Calculations on ZrVS3Se [No. 6] (+1.5% strain along [010], no Poisson relaxation) with vdW-DF yield a density of states within about 0.2 eV of the Fermi level of 0.561 states/eV per atom, a spin polarisation near the Fermi level of 91.19 % and a largest spin moment on one atom of 1.188 μB. With r2SCAN, we obtain for GeNiSi [Pnma] (on the lattice of GeRuSi) a mean distance to the nearest neighbour of 2.380 Å and a mean distance from the Ni site to its 10 nearest neighbours of 2.673 Å. With MS-PBEl, we obtain for Lu2Ni3MnGe4 [No. 115] (remark: doubtful: it includes the strain energy of another functional's geometry) a formation energy of -0.6 eV/atom. Calculations on ordered Mo0.5W0.5Al5 [No. 149] with PET-OMat-S (machine-learned potential) yield an elastic constant C44 of 111.0 GPa, a Poisson's ratio (Hill average) of 0.214, a longitudinal speed of sound in a polycrystal of 7.487 km/s, a transverse speed of sound in a polycrystal of 4.516 km/s and an elastic Debye temperature of 597.7 K. Calculations on Cr11Si5 [No. 221] with r2SCAN+rVV10 (remark: doubtful) yield a density of states within about 0.4 eV of the Fermi level of 0.549 states/eV per atom, a spin polarisation near the Fermi level of -93.29 % and a largest spin moment on one atom of 1.847 μB. With rev-vdW-DF2, we obtain for MnNiSeS [No. 25] (+1% strain applied along the [010] axis) a volume of 17 Å³/atom. Calculations on niobium monosulfide [No. 225] with HSEsol (remark: doubtful: it includes the strain energy of another functional's geometry) yield an energy relative to the NiAs type structure of 569.2 meV/atom. With vdW-DF3-opt1, we obtain for NiCu10Al3 [No. 156] a density of states within about 0.4 eV of the Fermi level of 0.408 states/eV per atom. With PBEsol, we obtain for Hf8In [I4/mmm] a formation energy of -0.1 eV/atom. Calculations on TaWIr3Co3 [No. 38] (under an applied pressure of 10 GPa) with HSE06 yield a net magnetic moment of 0.4 μB/atom. Calculations on Ba2RuMgN [No. 123] with GAM yield a formation energy of 0.1 eV/atom. Calculations on Ca3Au2AgTl3 [No. 189] with SG4 (remark: doubtful) yield a density of states within about 0.2 eV of the Fermi level of 0.538 states/eV per atom. With PBEsol, we obtain for In3As2Sb [No. 164] (-1.2% strain applied along the [0001] axis) a volume of 24 Å³/atom. With r2SCAN+rVV10, we obtain for cubic double perovskite strontium aluminum niobate ((111)-plane biaxial strain: +1.5%) (remark: doubtful: the result may have an error that comes from the set-up or the analysis) a mean electron effective mass of 0.96 m_e. Calculations on MoGa12 [Im-3] with BEEF-vdW yield a volume of 18 Å³/atom. With PET-OMat-S (machine-learned potential), we obtain for MnFe7 [I4/mmm] a bulk modulus of 147 GPa. Calculations on TaTiW2 [No. 221] with PET-OMat-S (machine-learned potential) yield a shear modulus (Hill average) of 34.71 GPa, a Young's modulus (Hill average) of 98.46 GPa, a highest zone-centre vibration of the computed cell of 256.2 cm⁻¹, an energy relative to the Fm-3m order of 7.105 meV/atom, a Poisson's ratio (Hill average) of 0.418 and a longitudinal speed of sound in a polycrystal of 4.074 km/s. With LDA, we obtain for Cs2Cd2SbBi [No. 99] a calculated band gap of 0.0 eV. Calculations on AgZnGaSe3 [Cm] (+1% uniaxial strain along [010]) with r2SCAN+D3(BJ)-ATM yield a calculated band gap of 0.6 eV. With vdW-DF2, we obtain for ZnHg4SeTe4 [Imm2] (remark: doubtful: it includes the strain energy of another functional's geometry) a formation energy of -0.1 eV/atom. With HSE06, we obtain for SnSb3 [No. 166] (+2% strain applied along the [11-20] axis) a density of states within about 0.2 eV of the Fermi level of 0.260 states/eV per atom. With PBEsol, we obtain for diamond cubic silicon [No. 227] an onset of strong absorption (10 per μm) of 2.542 eV, a reflectance at 589 nm of 41.47 %, a refractive index at 589 nm of 4.617, an extinction coefficient at 589 nm of 0.000, a refractive index at 193 nm of 0.773 and an extinction coefficient at 193 nm of 2.603. In experiments on it, the refractive index is 3.4 (infrared). With PBEsol, we obtain for Cd2GeTe4 [No. 121] a formation energy of -0.2 eV/atom. Calculations on PdAgSn6 [No. 148] with MACE-MPA-0 (machine-learned potential) yield a shear modulus (Hill average) of 5.68 GPa, a Young's modulus (Hill average) of 16.37 GPa, an elastic constant C11 of 66.55 GPa, an elastic constant C12 of 47.22 GPa, an elastic constant C13 of 40.19 GPa and an elastic constant C33 of 47.76 GPa. With r2SCAN, we obtain for CaCoNi3O8 [No. 166] a formation energy of -1.4 eV/atom. Calculations on TaNb2Mo8 [No. 12] ((001)-plane biaxial strain: -1%) with r2SCAN yield a longest distance from Nb to its first shell of neighbours of 3.183 Å and a strain normal to the (001) plane of 1.161 %. With PBEsol, we obtain for Cd3Mg2Se4Te [No. 160] (remark: doubtful: the gap is so narrow that the bands may be inverted) a hole mass (harmonic mean over directions) of 0.248 m_e. Calculations on Ag2ZnSnSTe3 [No. 8] ((001)-plane biaxial strain: +2%) with PBE0 yield a calculated smallest direct gap of 1.038 eV. Calculations on Hg2Pt2Ga [No. 71] with r2SCAN yield a volume of 19 Å³/atom. With PBEsol, we obtain for Be4FeGe [No. 216] a formation energy of -0.1 eV/atom. Calculations on CdHfO3 [R-3] with HSE06 yield a calculated band gap of 4.6 eV. With HSE06+D3, we obtain for chlorotrifluoromethane [No. 36] (under an applied pressure of 4 GPa) a volume of 13 Å³/atom.